Computed values

With r2SCAN + T-matrix, we obtain for Co on Si's site in 4H-SiC (P63mc) (4H polytype, hexagonal (h) Si site, charge +1) (remark: not checked against measurements; the defect's scattering is probably a little low; a charged defect's resonance can depend on the cell's size) a lowest frequency of resonant phonon scattering, identified from phase shifts, sharp or broad of 7.0 THz.

With r2SCAN + T-matrix, we obtain for fluorine at an interstitial site in rhombohedral IGZO (No. 160) (modeled as ordered, charge state q = -1) (remark: not checked against measurements; the defect's scattering is probably a little low; a charged defect's resonance can depend on the cell's size; the real, disordered material conducts heat much less well) a lowest frequency of resonant phonon scattering, identified from phase shifts, sharp or broad of 4.1 THz.

With r2SCAN + T-matrix, we obtain for substitutional sulfur on the oxygen site in alpha-aluminum(III) oxide (No. 167) (relaxed off-site S, interstitial–vacancy-like configuration, defect charge +4) (remark: not checked against measurements; the defect's scattering is probably a little low; a charged defect's resonance can depend on the cell's size) a lowest frequency of resonant phonon scattering, identified from phase shifts, sharp or broad of 3.8 THz.

With PBEsol (partly with r2SCAN force constants) + T-matrix, we obtain for substitutional titanium on the aluminum site in wurtzite aluminium nitride (No. 186) (q = -1, 2 unpaired spins) (remark: not checked against measurements; the defect's scattering is probably a little low; a charged defect's resonance can depend on the cell's size; leaves out scattering by the defect's spin or reorientation) a lowest frequency of resonant phonon scattering, identified from phase shifts, sharp or broad of 4.2 THz.